Simulation summary

Calculations on fcc Cu Σ5 (210)[001] symmetric tilt grain boundary with Sc segregant (1.17 at/nm² of solute) with r²SCAN (remark: this method missed its lab check) yield a ΔE_seg of the lowest-energy segregation site vs. the most stable bulk Cu site (negative = favourable) of -0.89 eV.